r²SCAN+rVV10 run on beta-ZrF4 (100), reaction Zr(OCH3)3* + F* → Zr vacancy + ZrF(OCH3)3(g) at a top Zr atom (originally bonded to 6 F), in-plane supercell area: 1.54 nm2 (remark: not checked against measurements; a state may be metastable) finished: desorption energy (E_des) of the etch product = 4.10 eV
r²SCAN+rVV10 run on hydroxylated rutile SnO2(110), with 4.7 terminal OH and 4.7 bridging OH per nm², after adsorbing 6.2 HCl per nm², in-plane supercell area: 1.29 nm2 (remark: sensitive to the slab's thickness) finished: ΔE_vac vs. the unmodified surface (referenced to the potential deep in the slab) = 1.15 eV
r²SCAN+rVV10 run on (11-20) slab in vacuum with 8 cation layers cleaved from bulk wurtzite GaN (space group P6_3mc), adsorbate-free (remark: not checked against measurements) finished: separation of cation layers 1 and 2 (layer 1 outermost, mean of the two faces) = 1.336 Å, separation of cation layers 2 and 3 (layer 1 outermost, mean of the two faces) = 1.657 Å, separation of cation layers 3 and 4 (layer 1 outermost, mean of the two faces) = 1.571 Å, separation of cation layers 4 and 5 (layer 1 outermost, mean of the two faces) = 1.604 Å
RPBE ΔSCF on r²SCAN+rVV10 geometries run on bare Rh(111) surface, C atom (bonded to 3 H and N, and to Rh of the surface) of intact adsorbed Ta(NMe2)5, adsorbate coverage of 1.01 per nm² (remark: not checked against measurements; at best metastable, as a reacted form is lower) finished: C 1s core-electron binding energy shift ΔCEBE relative to C with 3 H and N as bonded neighbours in Ta(NMe2)5 vapour, after adding the work function of the surface without the adsorbate = -0.68 eV